DFT results

Q: What does r2SCAN meta-GGA give for Ti7Ge (space group #40)?
A: The volume per atom is 17 A^3/atom.

Task: estimate the optB86b-vdW, from the elastic constants result for Be2PdBr6 (space group #12).
Answer: polycrystalline P-wave velocity VP 2.25 km/s, shear-wave speed in the polycrystal 1.23 km/s and Debye temperature (TD) derived from the elastic tensor 127 K

Q: What does r²SCAN+rVV10 give for RhZrTe4 (space group #10)?
A: The ρ is 7.00 g/cm^3, the cohesive energy per atom is 4.25 eV per atom and the electronic DOS g(EF) is 0.473 per eV per atom.

Q: What does r2SCAN meta-GGA give for FeRu3 (space group #187)?
A: The max. atomic moment is 2.88 μB, the saturation magnetic polarisation Js is 0.00 T, the magnitude of the spin polarisation P at the Fermi energy is 0.00 % and the energy of the lowest non-ferromagnetic order relative to the ferromagnetic state is -109 meV per magnetic atom.

Task: estimate the r²SCAN+U result for Ni2Al6O11 (space group #147).
Answer: volume per atom 9 A^3/atom

Q: What does r2SCAN meta-GGA give for BaTaCu2As3 (space group #17)?
A: The total magnetic moment per atom is 0.0 μB per atom.

Q: What does r2SCAN meta-GGA give for Ni4Pd11ZnSe2 (space group #47) (remark: the magnetic order is undecided)?
A: The total magnetic moment per atom is 0.0 μB per atom.

Q: What does r2SCAN meta-GGA give for Mn2CoGa (space group #44)?
A: The volume per atom is 13 A^3/atom.

Task: estimate the r²SCAN+U result for SrVF4 (space group #36).
Answer: enthalpy of formation -3.6 eV per atom

Task: estimate the r2SCAN meta-GGA result for Ni5B3 (space group C2/m).
Answer: calculated bandgap 0.0 eV

Q: What does r2SCAN meta-GGA give for ZrN (space group #194)?
A: The total magnetic moment per atom is 0.0 μB per atom.

Task: estimate the the RPA on the volume (on r²SCAN's orbitals) result for Th2C2Sb (space group C2/c).
Answer: V_RPA 21.82 A^3/atom